DFT results

GW (G₀W₀@PBE) run on aluminum arsenate (space group I-4, no. 82), -1% uniaxial strain along [001] finished: calculated smallest direct gap = 7.709 eV
DFT (LDA) run on ordered ZnS0.875Se0.125 (space group P3m1, no. 156), +1.5% biaxial strain in the (0001) plane finished: calculated smallest direct gap = 1.270 eV